Calculated properties

NiPt4Al5 [P4/mmm, No. 123] | GGA-PBEsol | density of states N(E) averaged over approximately E_F ± 0.2 eV: 0.358 states/eV per atom
LuScAs2O8 [I-4] | optB88-vdW | hole effective mass m_h* harmonically averaged over directions: 1.668 mₑ | excess enthalpy over a mechanical mixture of I41/a LuAsO4 and I41/a ScAsO4: 7.509 meV atom⁻¹